With DFT (r2SCAN), we obtain for an O atom (bonded to 1 Ga and 2 Zn; 3.63 Å from the defect) at interstitial H (charge +1; as a hydroxyl; nearest metals Zn at 2.4 Å, Zn at 2.5 Å, Zn at 2.6 Å, In at 2.7 Å and Zn at 2.9 Å) in a-InGaZnO4 (remark: such values missed their lab check; a learned potential made the glass; includes a lasting rearrangement of the glass) a nuclear quadrupole coupling constant C_Q of ¹⁷O of 3.91 MHz and an EFG asymmetry parameter η of 0.78.
Calculations on an O atom (bonded to 2 In, 1 Ga and 1 Zn; 3.05 Å from the defect) at interstitial H (charge -1; as H on metal; nearest metals In at 1.7 Å, Zn at 1.9 Å, Ga at 2.3 Å, Ga at 2.9 Å and In at 3.3 Å) in amorphous indium gallium zinc oxide with an atomic ratio of In:Ga:Zn = 1:3:2 with HSE06 on r2SCAN geometries (remark: such values missed their lab check; a learned potential made the glass; usually not the lowest form at this charge) yield a nuclear quadrupole coupling constant C_Q of ¹⁷O of 4.45 MHz.
Calculations on an O atom (bonded to 1 In, 1 Ga and 1 Zn; 1.55 Å from the defect) at interstitial H (charge +1; as a hydroxyl; nearest metals Ga at 2.3 Å, Zn at 2.5 Å, In at 2.7 Å, Ga at 2.7 Å and Zn at 2.8 Å) in amorphous In-Ga-Zn oxide (In:Ga:Zn = 2:1:1) with HSE06 on r2SCAN geometries (remark: such values missed their lab check; a learned potential made the glass; the sign means little, as η is near 1) yield a nuclear quadrupole coupling constant C_Q of ¹⁷O of -2.43 MHz.
Calculations on an O atom (bonded to 2 In and 2 Zn at 2.02 to 2.21 Å) in amorphous indium gallium zinc oxide with an atomic ratio of In:Ga:Zn = 4:2:3 (defect-free, melt-quenched sample 3) with LAK on r2SCAN geometries (remark: such values missed their lab check; a learned potential made the glass) yield a nuclear quadrupole coupling constant C_Q of ¹⁷O of 1.45 MHz.
With DFT (r2SCAN), we obtain for an O atom (neighbours Ga at 1.79 Å (which has 4 O), Ga at 1.80 Å (4 O); 2.17 Å from the defect) at an O vacancy holding one H (charge +1; as H on metal; the missing O was bonded to 2 In and 1 Ga; nearest metals In at 1.9 Å, In at 2.1 Å, Ga at 2.6 Å, Ga at 3.1 Å and Ga at 3.3 Å) in amorphous In-Ga-O with In:Ga = 2:1 (remark: such values missed their lab check; a learned potential made the glass; the sign means little, as η is near 1) a nuclear quadrupole coupling constant C_Q of ¹⁷O of -4.70 MHz and an EFG asymmetry parameter η of 0.98.
Calculations on an O atom (bonded to 2 In and 2 Zn at 1.98 to 2.21 Å) (the higher in coupling of 2 such) in amorphous indium gallium zinc oxide with an atomic ratio of In:Ga:Zn = 2:1:3 (defect-free, melt-quenched sample 2) with DFT (r2SCAN) (remark: such values missed their lab check; a learned potential made the glass) yield a nuclear quadrupole coupling constant C_Q of ¹⁷O of -1.48 MHz and an EFG asymmetry parameter η of 0.62.
Calculations on an O atom (bonded to 1 In and 2 Ga; 3.15 Å from the defect) at an O vacancy holding one H (charge -1; as H on metal; the missing O was bonded to 3 In and 1 Ga; nearest metals In at 2.0 Å, Ga at 2.1 Å, In at 2.5 Å, In at 3.3 Å and In at 3.6 Å) in amorphous In-Ga oxide (In:Ga = 3:1) with HSE06 on r2SCAN geometries (remark: such values missed their lab check; a learned potential made the glass; it may ionize in a larger cell; metals trap two of the electrons, and in HSE06 such forms are almost never as stable as charge +1; includes a lasting rearrangement of the glass) yield a nuclear quadrupole coupling constant C_Q of ¹⁷O of 6.79 MHz.
With HSE06 on r2SCAN geometries, we obtain for an O atom (bonded to 4 Ga at 1.93 to 2.17 Å) in a-Ga2O3 (defect-free, melt-quenched sample 3) (remark: such values missed their lab check; a learned potential made the glass) a nuclear quadrupole coupling constant C_Q of ¹⁷O of 3.46 MHz.
With LAK on r2SCAN geometries, we obtain for an O atom (bonded to 2 In and 2 Zn; 3.38 Å from the defect) at an O vacancy (charge +2; the missing O was bonded to 1 In, 1 Ga and 2 Zn; nearest metals Zn at 2.6 Å, Zn at 2.9 Å, Ga at 3.1 Å, In at 3.1 Å and In at 3.4 Å) in amorphous indium gallium zinc oxide with an atomic ratio of In:Ga:Zn = 3:1:2 (remark: such values missed their lab check; a learned potential made the glass; includes a lasting rearrangement of the glass) a nuclear quadrupole coupling constant C_Q of ¹⁷O of 3.17 MHz.
Calculations on an O atom (bonded to 1 In and 2 Ga at 1.82 to 2.44 Å) in amorphous In-Ga-O with In:Ga = 1:1 (defect-free, melt-quenched sample 4) with r2SCAN with semicore states (remark: such values missed their lab check; a learned potential made the glass) yield a nuclear quadrupole coupling constant C_Q of ¹⁷O of 5.13 MHz.
With DFT (r2SCAN), we obtain for an O atom (bonded to 3 In and 1 Ga; to 3 In without the defect; 3.23 Å from the defect) at interstitial H (charge +1; as a hydroxyl; nearest metals Ga at 2.4 Å, In at 2.6 Å, In at 2.7 Å, In at 3.0 Å and Ga at 3.3 Å) in amorphous indium gallium zinc oxide with an atomic ratio of In:Ga:Zn = 2:2:1 (remark: such values missed their lab check; a learned potential made the glass; includes a lasting rearrangement of the glass) a nuclear quadrupole coupling constant C_Q of ¹⁷O of -2.85 MHz and an EFG asymmetry parameter η of 0.85.
With LAK on r2SCAN geometries, we obtain for an O atom (bonded to 3 In and 1 Zn; 2.77 Å from the defect) (the highest in coupling of 3 such) at interstitial H (charge -1; as H on metal; nearest metals In at 2.0 Å, In at 2.0 Å, Zn at 2.4 Å, Zn at 2.8 Å and In at 3.6 Å) in amorphous indium gallium zinc oxide with an atomic ratio of In:Ga:Zn = 5:1:3 (remark: such values missed their lab check; a learned potential made the glass; usually not the lowest form at this charge) a nuclear quadrupole coupling constant C_Q of ¹⁷O of 2.41 MHz.
With DFT (r2SCAN), we obtain for an O atom (bonded to 1 In, 1 Ga and 2 Zn; 2.81 Å from the defect) at an O vacancy (charge +2; the missing O was bonded to 1 Ga and 3 Zn; nearest metals Ga at 2.1 Å, Zn at 2.2 Å, Zn at 2.3 Å, Zn at 2.7 Å and Zn at 3.2 Å) in amorphous indium gallium zinc oxide with an atomic ratio of In:Ga:Zn = 2:1:2 (remark: such values missed their lab check; a learned potential made the glass; includes a lasting rearrangement of the glass) a nuclear quadrupole coupling constant C_Q of ¹⁷O of -2.58 MHz and an EFG asymmetry parameter η of 0.66.
Calculations on an O atom (bonded to 1 Ga and 2 Zn at 1.81 to 1.93 Å) in amorphous Ga-Zn oxide (Ga:Zn = 1:5) (defect-free, quenched sample 1) with DFT (r2SCAN) (remark: such values missed their lab check; a learned potential made the glass) yield a nuclear quadrupole coupling constant C_Q of ¹⁷O of 3.86 MHz and an EFG asymmetry parameter η of 0.66.
Calculations on an O atom (bonded to 4 In; 2.95 Å from the defect) at an O vacancy holding one H (charge -1; as H on metal; the missing O was bonded to 3 In and 1 Zn; nearest metals Zn at 1.6 Å, In at 2.1 Å, In at 2.2 Å, In at 3.6 Å and In at 3.7 Å) in amorphous In-Ga-Zn oxide (In:Ga:Zn = 4:1:1) with HSE06 on r2SCAN geometries (remark: such values missed their lab check; a learned potential made the glass; it may ionize in a larger cell; metals trap two of the electrons, and in HSE06 such forms are almost never as stable as charge +1; includes a lasting rearrangement of the glass) yield a nuclear quadrupole coupling constant C_Q of ¹⁷O of -1.68 MHz.
With r2SCAN with semicore states, we obtain for an O atom (bonded to 2 Ga and 2 Zn at 1.86 to 2.15 Å) in amorphous Ga-Zn-O with Ga:Zn = 1:2 (defect-free, melt-quenched sample 1) (remark: such values missed their lab check; a learned potential made the glass; the sign means little, as η is near 1) a nuclear quadrupole coupling constant C_Q of ¹⁷O of -2.06 MHz.
Calculations on an O atom (bonded to 3 Ga at 1.85 to 1.95 Å) in amorphous In-Ga-O with In:Ga = 1:5 (defect-free, melt-quenched sample 2) with LAK on r2SCAN geometries (remark: such values missed their lab check; a learned potential made the glass) yield a nuclear quadrupole coupling constant C_Q of ¹⁷O of 5.30 MHz.
With LAK on r2SCAN geometries, we obtain for an O atom (bonded to 1 In and 3 Zn; 2.71 Å from the defect) at interstitial H (charge -1; as H on metal; nearest metals Zn at 1.8 Å, In at 1.9 Å, Zn at 2.0 Å, Zn at 3.0 Å and In at 3.1 Å) in amorphous In-Zn-O with In:Zn = 1:1 (remark: such values missed their lab check; a learned potential made the glass; it may ionize in a larger cell; usually not the lowest form at this charge) a nuclear quadrupole coupling constant C_Q of ¹⁷O of 1.98 MHz.